Computed values

initially bare InP(110), after adsorbing 8.2 Cl per nm², 1.47 nm² cell by r2SCAN+rVV10 (remark: a rebuilt layer, which a real surface needn't reach; from a provisional projection) => mean ICOHP per Cl-In bond, added Cl with 1 In neighbors -5.49 eV, mean ICOBI per Cl–In bond, added Cl with 1 In neighbors 0.82